Co(0001), with a full layer of H in fcc hollows, bis(ethylcyclopentadienyl)ruthenium adsorbed, 0.84 nm² cell by optB88-vdW//r²SCAN+rVV10 (remark: not checked against measurements; crowded by its periodic images) -> energy of molecular adsorption, with negative values meaning bound -1.18 eV
bare TiN(100) surface, GaCl3 adsorbed on a full inhibitor layer of aniline (bound by aniline → C6H6N* + ½ H2; 4.5 per nm²), supercell area of 1.78 nm² by r²SCAN+rVV10 (remark: not checked against measurements; its electronic state is in doubt) -> energy of molecular adsorption, with negative values meaning bound -0.96 eV